DFT results

formula & space group & system & functional & remark & result & measured \\
\hline
ordered Cd$_{0.6}$Hg$_{0.4}$Se$_{0.8}$Te$_{0.2}$ & #1 & substitutional Al impurity at the Hg site (next to 2 Se and 2 Te), 1/6 substitution & HSE & - & ΔE$_{sub}$ -0.44 eV & - \\
lead zirconate (PbZrO$_{3}$) & #74 & substitutional Cu impurity at the Pb site, 1/8 substitution & r²SCAN & doubtful: the moment doesn't fit the electron count, so bands are partly filled on this k-mesh & total spin moment m$_{s}$ of the cell 0.852 μ_B; highest spin moment of any atom 0.528 μ_B & - \\
Rb$_{2}$TeBr$_{4}$I$_{2}$ & #87 & neutral I vacancy, cell size N$_{atoms}$ = 36 & r²SCAN & - & total spin moment m$_{s}$ of the cell 1 μ_B; highest spin moment of any atom 0.347 μ_B & - \\
Pb3SnSSe3 & Amm2 & neutral S-on-Sn antisite, 32-atom cell, from the pure elements & LAK & doubtful: it includes the strain energy of another functional's geometry & ΔE$_{f}$ 1.90 eV & - \\
magnesium titanate (MgTiO$_{3}$) & #2 & neutral Ti vacancy, cell size N$_{atoms}$ = 30 & r²SCAN & - & theoretical largest gap near E$_{F}$ 2.365 eV; theoretical electronic gap between occupied and empty levels 0.254 eV & undoped MgTiO3 (R-3): band gap 3.7 eV (298 K) \\
PtAgF6 & R-3 & neutral Ag-on-Pt antisite, 32-atom cell, from the pure elements & PET-MAD-S 1.6 (machine-learned potential) & - & ΔE$_{f}$ 2.19 eV & - \\
PbMg$_{2}$F$_{6}$ & #162 & (11$\bar{2}$0)-oriented surface, thickness t = 10.6 Å & HSEsol & - & CBM depth below vacuum 2.07 eV & - \\
ordered Mg$_{0.875}$Zn$_{0.125}$O & #123 & neutral Mg vacancy (site 4 of 4), cell size N$_{atoms}$ = 32 & r²SCAN & - & average outward relaxation of the first-neighbor shell around the defect 0.138 Å; largest host-atom relaxation distance 0.216 Å & - \\